γ-CsPbI3 (Pnma) / r²SCAN / CBM effective mass 0.54 m₀
tetragonal AgAu$_8$ (I4/mmm, No. 139) / HSE / average DOS within approximately ±0.2 eV of the Fermi level 0.242 states/eV per atom
Hf3AlC (Cmcm) / PET-OMat-S (machine-learned potential) / Debye temperature derived from elastic moduli 352.9 K
orthorhombic Al$_3$CuAgPt (Pmm2, No. 25), point defect Pt$_{\mathrm{Ag}}$[0], 24-atom supercell, elemental reference states / PET-OMAD-S (machine-learned potential) / E$_{form}$ -0.9 eV
tetragonal AlAg (P4/mmm, No. 123) / vdW-DF / average DOS within approximately ±0.2 eV of the Fermi level 0.336 states/eV per atom
orthorhombic NiUO$_4$ (Imma, No. 74), point defect v$_{\mathrm{Ni}}$[0], 24-atom supercell, elemental reference states / GGA-PBEsol / E$_{form}$ 2.0 eV
tetragonal Cu$_2$MoTi$_3$ (P4/mmm, No. 123) / GGA-PBEsol / average DOS within approximately ±0.4 eV of the Fermi level 1.097 states/eV per atom / C$_{11}$ 216.6 GPa / C$_{12}$ 137.3 GPa / C$_{13}$ 126.8 GPa / C$_{33}$ 170.9 GPa / C$_{44}$ 47.72 GPa
cubic Zr$_3$HfCN$_3$ (Pm$\bar{3}$m, No. 221) / r²SCAN / average DOS within approximately ±0.4 eV of the Fermi level 0.296 states/eV per atom
MgRh2Zn3Si2 (P3m1), As substituting for Si (site 1 of 2), 1 in 8 / r²SCAN / substitution energy 0.5 eV
monoclinic In$_8$P$_2$SnAs$_5$ (P2, No. 3), dopants close together / r2SCAN+rVV10 (remark: doubtful) / energy change ΔE on forming the pair from isolated defects -0.364 eV
tetragonal Sn$_2$La$_4$O (I4/mmm, No. 139), (100) surface plane, film thickness 4.8 Å / HSE12s / work function 2.8 eV
Zr2ZnAl (Amm2), (010) surface, 8.4 Å film / BEEF-vdW (remark: doubtful: it includes the strain energy of another functional's geometry) / E$_{surf}$ 1.8 J m⁻²
monoclinic VTi$_2$HfO$_8$ (Cm, No. 8), point defect Va$_{\mathrm{O}}$[0] (site 3 of 8), 36-atom host supercell / PBEsol+U / total spin moment per cell 5 Bohr magnetons / maximum local spin moment 1.794 Bohr magnetons
orthorhombic ZnIrMg (Imma, No. 74), point defect Au$_{\mathrm{Ir}}$, 25% Au doping / GGA-PBEsol / average DOS within approximately ±0.4 eV of the Fermi level 0.431 states/eV per atom
monoclinic In$_6$PSb$_5$ (C2, No. 5), (100) surface plane, film thickness 6.8 Å / HSE (remark: doubtful: it includes the strain energy of another functional's geometry) / E$_{surf}$ 0.5 J m⁻²
Pd7Ag2 (P-31m) / SevenNet-l3i5 (machine-learned potential) / volume 16 Å³/atom
Ge2Sb4Se3Te5 (Cm), As substituting for Se (next to 3 Sb), 1 in 9 / rVV10 / substitution energy 0.6 eV
CaCu2GeS4 (I-42m), Se substituting for S, 1 in 16 / LDA / theoretical maximum gap around the Fermi energy 1.004 eV / theoretical energy separation between the highest filled and lowest empty states 1.004 eV
monoclinic In$_3$Se$_4$ (C2/m, No. 12), (110) surface plane, film thickness 11.4 Å / r²SCAN / average DOS within approximately ±0.2 eV of the Fermi level 0.237 states/eV per atom
hexagonal RhYMg (P$\bar{6}$2m, No. 189), (10$\bar{1}$0) surface plane, film thickness 18.8 Å / TASK / work function 2.5 eV
Cu2HgSiSe4 (Pmn21), Fe substituting for Hg, 1 in 4 / HSE12 / theoretical maximum gap around the Fermi energy 1.613 eV / theoretical energy separation between the highest filled and lowest empty states 1.613 eV / total spin moment per cell 4 Bohr magnetons / maximum local spin moment 3.646 Bohr magnetons
monoclinic CoRh$_2$Ir$_8$ (C2/m, No. 12), (001) surface plane, film thickness 11.6 Å / BLYP / magnetic moment 0.2 μB/atom
monoclinic TiNd$_2$MgO$_6$ (P2$_1$/c, No. 14) / r²SCAN / magnetic moment 0.6 μB/atom
tetragonal AlGa$_2$Co$_3$ (P4/mmm, No. 123), (110) surface plane, film thickness 8.0 Å / HSE / average DOS within approximately ±0.2 eV of the Fermi level 0.341 states/eV per atom